First-principles data

MACE-MPA-0 (machine-learned potential) gives ordered NiPtGe₀.₅Si₁.₅ (#6) (uniaxial strain ε = +0.8% along [010]) a mean atomic volume of 14.2 A^3/atom. PBE+D3(BJ) gives ReMo₃S₄Se₄ (#6) a DOS near EF (about ±0.4 eV) of 0.272 states/eV per atom. PBE predicts that GaAl₂H₉ (#164) has a mean atomic volume of 10.3 A^3/atom. PET-OMat-S (machine-learned potential) predicts that ordered W₀.₈₇₅Mo₀.₁₂₅ (#115) (uniaxial strain ε = +3% along [110]) has a ΔE vs. the undeformed cell of 12.69 meV atom⁻¹ and a σ (uniaxial, tension positive) of 8.149 GPa. r2SCAN predicts that ZrNi₆Si₆ (#191) (uniaxial strain ε = +0.75% along [0001]) has a lattice parameter a of 4.904 Å, a cell length c of 7.580 Å, a crystallographic density Dx of 6.436 g cm⁻³, a mean nearest-neighbour distance of 2.378 Å, a minimum first-shell distance around Zr of 2.614 Å and a longest Zr–neighbour distance in the first coordination sphere of 3.106 Å. PBEsol predicts that HfSiC₂ (#156) (P3m1 configuration, 12% heteroatomic pairs) (remark: doubtful: it includes the strain energy of another functional's geometry) has a formation energy of -0.14 eV/atom. PBEsol predicts that ordered Si₀.₂₅Ge₀.₇₅C (#215) has a mean atomic volume of 11.5 A^3/atom. PET-MAD-S 1.6 (machine-learned potential) gives CoNiSi4 (R-3m) (-2.4% biaxial strain in the (0001) plane) a mean atomic volume of 12.2 A^3/atom.